Compound, Space group, System, Method, Result
orthorhombic AgCa₂GaRh, Imm2, with the lattice vectors of Ca₂RhCuGa, r²SCAN, average nearest-neighbor distance 2.707 Å; average nearest-neighbor distance at the 10-coordinate Ag site 2.898 Å
Ag3Pd, I4/mmm, on the lattice of Ag3Cu, r²SCAN, average nearest-neighbor distance 2.819 Å; average nearest-neighbor distance at the 12-coordinate Pd site 2.822 Å